[r2SCAN meta-GGA] Al5Ni2La in No. 71: magnetic moment = 0.00 μB per atom
[r2SCAN meta-GGA] TaSi in Cmcm: magnetic moment = 0.00 μB per atom
[r²SCAN+rVV10] In2Rb4S5 in No. 2: magnetic moment = 0.00 μB per atom
[HSE06 hybrid DFT] Mo3Ba4O10 in No. 4: magnetic moment = 0.00 μB per atom
[r2SCAN meta-GGA] Y5W2O12 in C2/m (remark: the magnetic order is undecided): magnetic moment = 0.00 μB per atom
[r²SCAN+rVV10] RbCd(NO3)Cl2 in P63/mmc: magnetic moment = 0.00 μB per atom
[r2SCAN meta-GGA] SnCdAu2 in No. 6: magnetic moment = 0.00 μB per atom
[r2SCAN meta-GGA] trirutile magnesium antimonate: magnetic moment = 0.00 μB per atom
[r2SCAN meta-GGA] Pb8Mn11 in No. 62: magnetic moment = 2.28 μB per atom
[HSE06 hybrid DFT] SnHg7Cs16I8Br24 in No. 8: magnetic moment = 0.00 μB per atom
[r2SCAN meta-GGA] Ga3Pd4Ca2 in No. 64: magnetic moment = 0.00 μB per atom
[r2SCAN meta-GGA] Ba3Yb4O9 in R3 (remark: the magnetic order is undecided): magnetic moment = 0.25 μB per atom
[PBE0] Zr15CeO32 in No. 1: magnetic moment = 0.00 μB per atom
[r2SCAN meta-GGA] Ti4MgN5 in No. 166: magnetic moment = 0.00 μB per atom
[r²SCAN+rVV10] Hf3Cd3O in Fd-3m: magnetic moment = 0.00 μB per atom
[GGA-PBEsol] SnAl2Ti5 in No. 139: magnetic moment = 0.00 μB per atom
[r2SCAN meta-GGA] ordered Zr0.2Ti0.8Be in No. 123: magnetic moment = 0.00 μB per atom
[r2SCAN meta-GGA] Nb4Sr3O12 in No. 229: magnetic moment = 0.00 μB per atom
[r²SCANh] W7Sr24AsO48 in No. 2 (remark: the magnetic order is undecided): magnetic moment = 0.01 μB per atom
[r2SCAN meta-GGA] AlTi2Ge3 in No. 38: magnetic moment = 0.00 μB per atom
[r2SCAN meta-GGA] Ga3Ni4Ge in No. 146: magnetic moment = 0.00 μB per atom
[r2SCAN meta-GGA] InAg2Te3 in No. 9: magnetic moment = 0.00 μB per atom
[r2SCAN meta-GGA] UZr2N3 in P-3m1 (remark: the magnetic order is undecided): magnetic moment = 0.33 μB per atom
[r2SCAN meta-GGA] Be2Pd3Li3 in No. 189: magnetic moment = 0.00 μB per atom